Calculated properties

Task: estimate the DFT (PBEsol) result for Cr6AlSi (chromium aluminum silicide) [P4/mmm] (remark: doubtful).
Answer: electronic density of states near the Fermi level (within about 0.2 eV) 0.710 states/eV per atom, electron spin polarization in an energy window around EF -13.03 %, Voigt–Reuss–Hill shear modulus 106.5 GPa, Young's modulus (Voigt–Reuss–Hill average) 266.6 GPa, elastic stiffness coefficient c11 313.0 GPa and elastic stiffness coefficient c12 79.77 GPa

Q: What does DFT (r2SCAN) give for Al1 B2 N2 P1 [P3m1] (remark: doubtful)?
A: The hole conductivity effective mass (directional harmonic mean) is 0.364 mₑ.

Q: What does PET-OMat-S (machine-learned potential) give for ordered ZrTa1.5Nb0.5N [P4mm] (+0.8% biaxial strain in the (001) plane)?
A: The strain-induced change in total energy is 1.642 meV atom⁻¹ and the direction-averaged in-plane stress σip (positive for tension) is 2.092 GPa.

Task: estimate the GAM result for Y5S7 [C2/m] (remark: doubtful: it includes the strain energy of another functional's geometry).
Answer: ΔHf -1.66 eV per atom

Task: estimate the hybrid DFT (HSE06) result for Li4BaAs2 [R-3m].
Answer: computed minimum direct energy gap 1.799 eV

Task: estimate the DFT (PBEsol) result for ordered Ga0.625Al0.375P [Amm2] (-1% uniaxial strain along [001]).
Answer: strain-induced change in total energy 0.609 meV atom⁻¹ and σ (uniaxial, tension positive) -0.898 GPa

Task: estimate the hybrid DFT (HSE06) result for Ba3Hf2S7 [I4/mmm].
Answer: ΔHf -2.08 eV per atom

Q: What does rVV10 give for C14H12N2S4 [P-1] (at 2 GPa)?
A: The V/N is 10.1 Å³/atom.

Task: estimate the DFT (r2SCAN) result for Cd2 Hg4 S3 Se3 [P3m1] (+2.4% biaxial strain in the (0001) plane).
Answer: V/N 28.4 Å³/atom

Task: estimate the DFT (PBEsol) result for ordered Mg0.4Zn0.6S0.2Te0.8 [R3m].
Answer: ΔHf -0.57 eV per atom

Q: What does MS2 give for Ag3Ni2F7 (silver nickel fluoride) [I4/mmm] (at 16 GPa)?
A: The max. atomic spin moment ms is 1.779 Bohr magnetons.

Task: estimate the PBEsol+DMFT result for HfNb2Cr2N5 (hafnium niobium chromium nitride) [Imm2].
Answer: maximum PM-phase persistent d-shell moment 2.057 Bohr magnetons and maximum instantaneous local moment of a d shell 2.571 Bohr magnetons

Q: What does SevenNet-l3i5 (machine-learned potential) give for Zn2NiO3 [P-3m1]?
A: The bulk modulus K is 180 GPa.

Q: What does TM give for Al3 As1 N2 [I-4m2] (-0.75% biaxial strain in the (001) plane)?
A: The V/N is 13.6 Å³/atom.

Q: What does hybrid DFT (HSE06) give for Ba4Zr3O10 [I4/mmm]?
A: The computed VBM–CBM gap is 4.69 eV.

Task: estimate the DFT (r2SCAN) result for BaC2 (barium carbide) [C2/c].
Answer: computed minimum direct energy gap 2.420 eV